[r2SCAN+SOC] Rb₃P₁₁ [Pbcn]: valence spin splitting = 0.00 meV, valence spin splitting coefficient α = 0.00 eV Å, conduction spin splitting = 0.00 meV, conduction spin splitting coefficient α = 0.00 eV Å